Calculated properties

CdBr2(0001) [4H polytype]/TlInS2(0001) stack by r2SCAN+rVV10 → W_sep 0.173 J/m2, shortest film–substrate distance 3.79 Å, potential step due to the interface dipole -0.176 eV
Fm-3m CeO2(110) on F-43m SiGe(110) by r2SCAN+rVV10 → W_sep 2.25 J/m2, shortest film–substrate distance 1.65 Å, potential step due to the interface dipole -1.54 eV
CoAl(110)/V-terminated V2AlC(0001) interface by r2SCAN+rVV10 → W_sep 4.89 J/m2, adhesion energy Wad (capped at twice the metal's surface energy) 4.89 J/m2, contact angle 33.8 deg, interface distance d_int 2.12 Å
Li2Te(110)/YNiSb(110) stack by r2SCAN+rVV10 → W_sep 1.28 J/m2, shortest film–substrate distance 2.75 Å, potential step due to the interface dipole -0.562 eV
HfO2(010) [Pbca]/4H SiC(11-20) stack by r2SCAN+rVV10 → W_sep 4.31 J/m2, shortest film–substrate distance 1.66 Å, potential step due to the interface dipole -0.274 eV
BaF2(111)/CaMoO4(001) stack by r2SCAN+rVV10 → W_sep 0.738 J/m2, shortest film–substrate distance 2.26 Å, potential step due to the interface dipole -1.14 eV
F-43m InP(110) on Pnma SrZrO3(001) by r2SCAN+rVV10 → W_sep 1.24 J/m2, shortest film–substrate distance 2.14 Å, potential step due to the interface dipole 1.48 eV
CaF2(111)/SrMg2As2(0001) stack by r2SCAN+rVV10 → W_sep 0.471 J/m2, shortest film–substrate distance 2.08 Å, potential step due to the interface dipole -0.912 eV
Mo(110)/SrSnO3(001) stack by r2SCAN+rVV10 (remark: this method failed a lab check: work of separation) → W_sep 3.27 J/m2
SrF2(110)/CuGaSe2(110) stack by r2SCAN+rVV10 → W_sep 0.649 J/m2, shortest film–substrate distance 1.90 Å, potential step due to the interface dipole -2.14 eV
Sr3SnO(110)/Nb3B4(101) stack, fit 2 by r2SCAN+rVV10 → W_sep 1.98 J/m2, shortest film–substrate distance 2.64 Å, work function difference (Sr3SnO minus Nb3B4) -2.05 eV
LiCl(100)/CsICl2(12-32) stack by r2SCAN+rVV10 → W_sep 0.165 J/m2, shortest film–substrate distance 2.53 Å, potential step due to the interface dipole 0.141 eV
CuInS2(110)/Si(110) stack by r2SCAN+rVV10 → W_sep 2.20 J/m2, shortest film–substrate distance 2.23 Å, potential step due to the interface dipole -0.233 eV
Pm-3m LuPd(100) on Fm-3m KF(100) by r2SCAN+rVV10 (remark: this method failed a lab check: work of separation) → W_sep 0.462 J/m2
P4/nmm ZrSiS(001) on Imma Zn2SnO4(100) [spinel (110)] by r2SCAN+rVV10 (remark: this method failed a lab check: work of separation) → W_sep 0.763 J/m2
W5Si3(110)/Pt3Ge2(100) stack by r2SCAN+rVV10 → W_sep 4.30 J/m2, shortest film–substrate distance 2.33 Å, work function difference (W5Si3 minus Pt3Ge2) -0.393 eV